## polar orthorhombic (Pca21) ZrO2 with Sc on 6.25% of the cation sites and compensating vacancies on 1.56% of the O sites, (001) film at -2% biaxial strain, one quasi-random Zr30Sc2O63 cell, uniform polarization reversal with oxygen crossing the cation planes, through Pbcm
r2SCAN+rVV10 results
remark: the band's highest image may be no saddle
volume per cation site at the transition state: 32.74 Å³
theoretical band gap (at the transition state): 3.5 eV

## the gas-phase dissociation SiMeCl → SiMe + Cl
ωB97M-V//ωB97X-D3(BJ) results
remark: not checked against measurements
dissociation energy at 0 K: 4.64 eV